Simulation summary

GeSbTe3(10-14) surface (R-3, no. 148), top layer Te, then Ge by r2SCAN+rVV10 → isotropic surface stress f (tensile positive) 0.5 N/m
MgMoN2 (P63/mmc), (10-11) surface, ending in half a plane of Mg over Mo by r²SCAN → isotropic surface stress f (tensile positive) 2.3 N/m